Simulation summary

Within PBE+D3(BJ), selenium (Se) in P3121, #152 is found to have a calculated VBM–CBM gap of 0.45 eV. Measurements on Se (P3121) find a band gap of 1.8 eV (0 K).